At the r²SCAN level, CaMgAg4Al2 (space group R-3m, #166) shows an intraband plasma frequency of 6.48 eV, an RMS Fermi velocity of 9.67 ×10⁵ m/s, a ρ_0 × λ of 11.9 ×10⁻¹⁶ Ω m², a lowest free-carrier plasma energy of 5.60 eV, a max. plasma freq. of 6.87 eV and a ρλ product along the best axis of 10.6 ×10⁻¹⁶ Ω m².
According to r²SCAN+rVV10, La6Ge3TeSe2 (space group C2/m, #12) has an intraband plasma frequency of 1.02 eV, an RMS Fermi velocity of 3.26 ×10⁵ m/s, a ρ_0 × λ of 169 ×10⁻¹⁶ Ω m², a lowest free-carrier plasma energy of 0.86 eV, a max. plasma freq. of 1.15 eV and a ρλ product along the best axis of 142 ×10⁻¹⁶ Ω m².
At the r²SCAN level, YRh3Ge2 (space group Imma, #74) shows an intraband plasma frequency of 2.40 eV, an RMS Fermi velocity of 5.09 ×10⁵ m/s, a ρ_0 × λ of 47.4 ×10⁻¹⁶ Ω m², a lowest free-carrier plasma energy of 1.50 eV, a max. plasma freq. of 3.45 eV and a ρλ product along the best axis of 27.1 ×10⁻¹⁶ Ω m².
At the r²SCAN level, CaZn2Sn2 (space group P2_1/m, #11) shows an intraband plasma frequency of 3.93 eV, an RMS Fermi velocity of 9.69 ×10⁵ m/s, a ρ_0 × λ of 34.2 ×10⁻¹⁶ Ω m², a lowest free-carrier plasma energy of 1.50 eV, a max. plasma freq. of 5.16 eV and a ρλ product along the best axis of 22.5 ×10⁻¹⁶ Ω m².
At the r²SCAN+rVV10 level, HfBi4 (space group P4/mcc) shows an intraband plasma frequency of 3.89 eV, an RMS Fermi velocity of 4.99 ×10⁵ m/s, a ρ_0 × λ of 18.1 ×10⁻¹⁶ Ω m², a lowest free-carrier plasma energy of 3.43 eV, a max. plasma freq. of 4.68 eV and a ρλ product along the best axis of 13.7 ×10⁻¹⁶ Ω m².
According to r²SCAN, Nb5Zn (space group Cmmm, #65) has an intraband plasma frequency of 4.98 eV, an RMS Fermi velocity of 4.11 ×10⁵ m/s, a ρ_0 × λ of 8.87 ×10⁻¹⁶ Ω m², a lowest free-carrier plasma energy of 4.16 eV, a max. plasma freq. of 6.05 eV and a ρλ product along the best axis of 6.27 ×10⁻¹⁶ Ω m².
At the r²SCAN level, CaCuIn3 (space group I4mm) shows an intraband plasma frequency of 5.89 eV, an RMS Fermi velocity of 9.14 ×10⁵ m/s, a ρ_0 × λ of 13.4 ×10⁻¹⁶ Ω m², a lowest free-carrier plasma energy of 5.40 eV, a max. plasma freq. of 6.12 eV and a ρλ product along the best axis of 12.9 ×10⁻¹⁶ Ω m².
At the r²SCAN level, FeNi2 (space group Immm, #71) shows an intraband plasma frequency of 6.54 eV, an RMS Fermi velocity of 5.38 ×10⁵ m/s, a ρ_0 × λ of 7.78 ×10⁻¹⁶ Ω m², a lowest free-carrier plasma energy of 6.09 eV, a max. plasma freq. of 7.32 eV and a ρλ product along the best axis of 5.21 ×10⁻¹⁶ Ω m².
At the r²SCAN level, Ba3Zn4Ge4 (space group Immm, #71) shows an intraband plasma frequency of 2.27 eV, an RMS Fermi velocity of 4.62 ×10⁵ m/s, a ρ_0 × λ of 47.9 ×10⁻¹⁶ Ω m², a lowest free-carrier plasma energy of 1.01 eV, a max. plasma freq. of 2.82 eV and a ρλ product along the best axis of 31.3 ×10⁻¹⁶ Ω m².
According to r²SCAN, Sc5ZrIn3 (space group P6_3/mcm, #193) has an intraband plasma frequency of 1.62 eV, an RMS Fermi velocity of 1.78 ×10⁵ m/s, a ρ_0 × λ of 38.8 ×10⁻¹⁶ Ω m², a lowest free-carrier plasma energy of 1.09 eV, a max. plasma freq. of 2.36 eV and a ρλ product along the best axis of 20.0 ×10⁻¹⁶ Ω m².
At the r²SCAN level, inverse perovskite Tm3InN shows an intraband plasma frequency of 3.34 eV, an RMS Fermi velocity of 4.94 ×10⁵ m/s and a ρ_0 × λ of 21.8 ×10⁻¹⁶ Ω m².
At the r²SCAN level, AuTi4N3 (space group P6_3/mmc, #194) shows an intraband plasma frequency of 3.09 eV, an RMS Fermi velocity of 3.51 ×10⁵ m/s, a ρ_0 × λ of 20.2 ×10⁻¹⁶ Ω m², a lowest free-carrier plasma energy of 3.01 eV, a max. plasma freq. of 3.13 eV and a ρλ product along the best axis of 18.5 ×10⁻¹⁶ Ω m².